DFT results

cubic K2 Ni1 O6 Os1 in No. 225 was studied in DFT (r2SCAN), where its enthalpy of formation equals -1.39 eV/atom.
Within DFT (r2SCAN), LiLa2NbO6 in P21/c is found to have an enthalpy of formation of -3.32 eV/atom.
Within DFT (r2SCAN), hexagonal B2 C6 Na1 Y1 in No. 187 is found to have a crystal density of 3.24 g cm⁻³, an atomization energy per atom of 6.40 eV/atom and a D(E_F) of 0.17 per eV per atom.
orthorhombic Ca3 Ni4 Si11 in No. 38 was studied in DFT (r2SCAN), where its magnetic moment per atom equals 0.00 μB/atom.